Rh4Pd, (001) film, about 14 Å thick ({110} on the underlying cubic axes), with Pt for the outermost Rh by optB88-vdW -> work function 5.42 eV
Ta4Mo3 (0 0 1) in No. 12, 14.1 Å thick film by PBEsol -> work function 3.96 eV
VFe2Pt3, slab cut parallel to the (110) plane, t_film ≈ 8 Å, surface ∥ parent {110}_tet, Mn replacing the outermost Fe by r2SCAN (remark: doubtful) -> work function 4.64 eV
Nb8Ni in I4/mmm, (100) surface, 9.6 Å film by r2SCAN+rVV10 -> work function 3.76 eV